Calculated properties

crystal	symmetry	case	functional	calculated optical absorption edge minus bandgap [eV]	refractive index n (λ = 589 nm)	optical anisotropy Δn (589 nm)
BaYCuS<sub>3</sub>	Cmcm	gap: HSE06, wavelength: 589, thickness: 500	an independent-particle absorption spectrum (r2SCAN, shifted to HSE06's gap)	0.64	2.54	0.085
Zn2Te3O8	C2/c	gap: HSE06, wavelength: 589, thickness: 500	an independent-particle absorption spectrum (r2SCAN, shifted to HSE06's gap)	0.00	2.07	0.155